Calculated properties

r²SCAN+D3(BJ) run on orthorhombic TiClI2 [Ama2, no. 40] finished: a-axis length = 6.400 Å, lattice parameter b = 7.018 Å, c lattice constant = 11.95 Å
r2SCAN run on monoclinic Sc4Sb2AsTe [P2/m, no. 10], gallium-for-scandium substitution (Ga_Sc) (next to 2 As, 3 Sb and 1 Te), 1 of 16 replaced finished: a-axis length = 7.095 Å, lattice parameter b = 4.096 Å, c lattice constant = 7.100 Å, average distance from the impurity site to the 6 nearest atoms = 2.926 Å, ΔV_atom/V_atom = 0.900 %
r2SCAN run on cubic CaLa2O4 [Fd-3m, no. 227], sulfur-for-oxygen substitution (S_O), 1 of 32 replaced finished: a-axis length = 10.19 Å, average distance from the impurity site to the 4 nearest atoms = 2.809 Å, ΔV_atom/V_atom = 1.390 %
PBEsol run on CoCu2Al4, slab model of the (100) surface, ≈12-Å-thick layer, indices in the ordered crystal's lattice basis finished: a-axis length = 2.785 Å, lattice parameter b = 8.019 Å, average nearest-neighbour interatomic distance = 2.505 Å, thickness d from the bottommost to the topmost atom = 11.37 Å